First-principles data

- LiBiCl4 [#14]: r2SCAN+rVV10 frequency of the lowest-lying optic mode at the zone centre -53 cm^-1, highest Γ-point phonon frequency including LO–TO splitting 352 cm^-1
- SnS [P63mc]: r2SCAN+rVV10 frequency of the lowest-lying optic mode at the zone centre 22 cm^-1, highest Γ-point phonon frequency including LO–TO splitting 293 cm^-1
- Li2SiF6 [#71]: r2SCAN+rVV10 frequency of the lowest-lying optic mode at the zone centre -48 cm^-1, highest Γ-point phonon frequency including LO–TO splitting 876 cm^-1
- Cs3Sc3Hf2S10 [#8]: r2SCAN+rVV10 frequency of the lowest-lying optic mode at the zone centre 40 cm^-1, highest Γ-point phonon frequency including LO–TO splitting 369 cm^-1
- K4CdP2 [#166]: r2SCAN+rVV10 frequency of the lowest-lying optic mode at the zone centre 52 cm^-1, highest Γ-point phonon frequency including LO–TO splitting 380 cm^-1
- KSeCN [#2]: r2SCAN+rVV10 frequency of the lowest-lying optic mode at the zone centre 46 cm^-1, highest Γ-point phonon frequency including LO–TO splitting 2138 cm^-1
- LiPO3 [#40]: r2SCAN+rVV10 frequency of the lowest-lying optic mode at the zone centre -32 cm^-1, highest Γ-point phonon frequency including LO–TO splitting 1343 cm^-1
- TaO2Br [#63]: r2SCAN+D4 frequency of the lowest-lying optic mode at the zone centre 49 cm^-1, highest Γ-point phonon frequency including LO–TO splitting 876 cm^-1, lowest principal value of static ε_r 6.23